Crystal	System	Method	Remark	Energy change on ligand uptake [eV]
clean α-Al2O3(0001)	reaction Al(acac)2* + Hacac(g) → Al(acac)3* + H* (on O) at a top Al atom (originally bonded to 3 O), A = 1.37 nm² per surface cell	r2SCAN+rVV10	not checked against measurements; a state may be metastable; crowded by its periodic images	-2.12
(11-20) surface of α-AlF3	reaction AlH2* + F* + SiH4(g) → AlH3* + SiH3F(g) at a top Al atom (originally bonded to 5 F), A = 1.39 nm² per surface cell	HSE06-D3(BJ)//r2SCAN+rVV10	not checked against measurements; a state may be metastable	1.06
Cl-terminated m-HfO2(-111) (9.2 Cl nm⁻²)	reaction Hf(OCH3)* + Cl* + CH3OH(g) → Hf(OCH3)2* + HCl(g) at a top Hf atom (originally bonded to 4 O and 3 Cl), A = 1.31 nm² per surface cell	RPBE//r2SCAN+rVV10	not checked against measurements; includes the strain of a crowded layer; may include a rearrangement of the surface	-0.05